B2H6 on amorphous Al2O3 with 7.2 OH/nm², coverage 0.90 per nm², intact
functional: HSE06-D3//r2SCAN+rVV10
remark: not checked against measurements; one small patch, and a learned potential made the glass; the surface is metastable, as it has a lower form; at best metastable, as a reacted form is lower in r2SCAN+rVV10
ΔE_ads (negative means binding): -0.53 eV

CH3 adsorbed on the Ir(111) surface precovered with 5.8 × 10^14 I atoms/cm², 1.03 nm² cell
functional: rev-vdW-DF2
remark: this method missed its lab check on clean surfaces
binding energy to the surface (negative if bound): -2.15 eV
change in adsorbate binding energy from the clean surface (positive = weakened, negative = strengthened): 0.07 eV

ClF3 adsorbed on α-cristobalite SiO2(101) with 4.9 Si-CH3 per nm², coverage 0.61 per nm², intact
functional: rev-vdW-DF2//r2SCAN+rVV10
remark: not checked against measurements; at best metastable, as a reacted form is lower in r2SCAN+rVV10
ΔE_ads (negative means binding): -0.42 eV

SiH2(NHtBu)2 adsorbed on bare Mo(110), coverage 0.65 per nm², intact
functional: r2SCAN+rVV10
remark: this method missed its lab check; at best metastable, as a reacted form is lower in r2SCAN+rVV10
ΔE_ads (negative means binding): -3.77 eV

HCl adsorbed on Si(100)-(2×1), with one H on each dimer atom, coverage 0.85 per nm², intact
functional: rev-vdW-DF2//r2SCAN+rVV10
remark: not checked against measurements
ΔE_ads (negative means binding): -0.17 eV

GaMe3 adsorbed on fluorinated monoclinic HfO2(001), with 7.6 bridging F per nm², coverage 0.95 per nm², intact
functional: rev-vdW-DF2//r2SCAN+rVV10
remark: not checked against measurements; one of several forms of this termination; the surface is metastable, as it has a lower form
ΔE_ads (negative means binding): -0.80 eV

acetic acid adsorbed on bare NiSi(010), in the setting Pnma, whose b is the shortest axis, coverage 0.89 per nm², intact
functional: r2SCAN+rVV10
remark: not checked against measurements; the thin slab distorts; the surface is metastable, as it has a lower form; at best metastable, as a reacted form is lower in r2SCAN+rVV10
ΔE_ads (negative means binding): -1.95 eV

EtSH adsorbed on β-Si3N4(0001) with 6.0 OH and 6.0 NH per nm², coverage 0.67 per nm², intact
functional: RPA+rSE@PBEsol//r2SCAN+rVV10
remark: not checked against measurements; the surface is metastable, as it has a lower form
ΔE_ads (negative means binding): -0.48 eV